Computed values

Ti3VAu2 (space group Cm, no. 8) | DFT-LDA | D(E) averaged from about 0.2 eV below to about 0.2 eV above EF: 0.927 states/eV per atom
BaSr3Sc2O6 (space group C2, no. 5) | DFT (PBEsol) | D(E) averaged from about 0.4 eV below to about 0.4 eV above EF: 0.273 states/eV per atom
GeSb4S7 (space group P-3m1), +1.5% biaxial strain in the (0001) plane | hybrid DFT (HSE06) | CBM effective mass: 0.22 m_0
Al2GaPAs2 (space group Imm2, no. 44), under +2.25% shear between [100] and [001] | rev-vdW-DF2 | hole conductivity effective mass (directional harmonic mean): 0.221 m_0 | strain energy per atom: 1.931 meV per atom | shearing stress: 1.224 GPa
ZnBi2Te (space group R3m, no. 160) | rev-vdW-DF2 | compression modulus: 30 GPa
Re2VS4Te2 (space group P3m1, no. 156) | rev-vdW-DF2 | mean atomic volume: 21 Å3/atom
SnMgSSe, atomically thin sheet, in-plane strain: +1.5%, biaxial | DFT (r2SCAN) (remark: doubtful) | valence band maximum below the vacuum level: 6.0 eV
La3IrNi2Pb3 (space group P-62m, no. 189) | DFT (PBEsol) | D(E) averaged from about 0.2 eV below to about 0.2 eV above EF: 0.493 states/eV per atom